Computed values

Task: estimate the PBEsol result for ordered Ti0.5Hf0.5O2 (Cmmm) (remark: without LO-TO splitting).
Answer: highest phonon wavenumber at q = 0 (without LO–TO splitting) 800 cm-1

Q: What does PBE give for Si4GeC3 (Cm) (+0.75% uniaxial strain along [010])?
A: The largest Si–ligand distance in the first coordination shell is 2.116 Å and the mean transverse strain ε_trans is -0.177 %.